Calculated properties

HSE run on tetragonal F1 P1 Ru1 Sr1 in P4/nmm, (100) surface, 14.0 Å film finished: computed VBM–CBM gap = 0.00 eV